Computed values

the gas-phase dissociation Mo(MeCp)(NO) → Mo(MeCp) + NO was studied in r²SCAN-D4//ωB97X-D3(BJ) (remark: not checked against measurements; a ground state's spin is unsure), where its bond dissociation energy at 0 K equals 3.84 eV.
A Si dangling bond (backed by three O) (charge +1; 5.7 Å into the amorphous SiO2 from the interface; nearest its centre are Si at 0.0 Å, O at 1.5 Å and O at 1.5 Å) in a stack of nitrided SiO2 layer on (110)-oriented Si was studied in PBEsol on HSE06 geometries (remark: atoms' shifts narrowly missed their lab check; one small model of the interface), where its initial-state Si 2p binding-energy shift caused by the defect (one atom 0.0 Å from the defect's centre) equals 2.99 eV, its initial-state O 1s binding-energy shift caused by the defect (one atom 1.5 Å from the defect's centre, the lower in value of 2 sorts there) equals 2.15 eV, its initial-state O 1s binding-energy shift caused by the defect (one atom 1.5 Å from the defect's centre, the higher in value of 2 sorts there) equals 2.24 eV, its initial-state O 1s binding-energy shift caused by the defect (one atom 1.6 Å from the defect's centre) equals 2.33 eV, its initial-state Si 2p binding-energy shift caused by the defect (one atom 3.1 Å from the defect's centre, the lower in value of 2 sorts there) equals 1.11 eV and its initial-state Si 2p binding-energy shift caused by the defect (one atom 3.1 Å from the defect's centre, the higher in value of 2 sorts there) equals 1.17 eV.